Computed values

crystal, symmetry, system, theory, remark, result
bixbyite In2O3, Ia-3, "Bi on In's site, on the 24d site with 6 O neighbours at a mean 2.19 Å", HSE06, a further charge may be stable, highest stable charge state 2 e; lowest thermodynamically stable charge state 0.00 e
"W(CO)6 adsorbed on bare CoSi2(111), ending in a Si-Co-Si trilayer", -, "coverage 0.91 per nm², intact", r2SCAN+rVV10, "partly dissociated, with a bond stretched by over 18%; at best metastable, as a reacted form is lower in r2SCAN+rVV10", slab deformation energy 0.93 eV; adsorbate distortion energy 5.12 eV; interaction energy of adsorbate and substrate frozen in their adsorbed geometries -7.00 eV; nonlocal dispersion component of E_ads -0.83 eV
NH2/NH-terminated β-Si3N4(0001) with 6.0 NH2 nm⁻² and 6.0 NH nm⁻², -, "Si atom (in Cl2Si; bonded to 2 Cl, and to N of the surface) of the adsorbed product of the step N-SiCl3* + H → N-SiCl2* + HCl (earlier: SiCl4 binds at N-H and loses Cl as HCl), adsorbed at an areal density of 0.67/nm²", r2SCAN ΔSCF on r2SCAN+rVV10 geometries, not checked against measurements; the product may have lower forms, "Si 2p3/2 CLS in the initial-state approximation, relative to Si bonded to 4 Cl in an isolated SiCl4 molecule -2.61 eV"
AlHBr2/γ-TiAl(110) (Al-terminated), -, -, r2SCAN+rVV10//rev-vdW-DF2, the same calculation in rev-vdW-DF2 missed its lab check; the slab's lower magnetic state isn't used, adsorption energy (negative values indicate binding) -2.32 eV; formation energy E_f with respect to solid aluminum and gaseous HBr and H2 -3.99 eV